Crystal & Theory & Nearest surface Mo distance from adsorbate C [Å] & Nearest surface Mo distance from adsorbate H [Å] & Longest C–H bond in the adsorbed species [Å] & Longest carbon-carbon bond length in the adsorbate [Å] \\
\hline
cyclo[CH2CH2CH2CH2CHCH](ads) on Mo(110) & rev-vdW-DF2 & 2.20 & 1.98 & 1.16 & 1.54 \\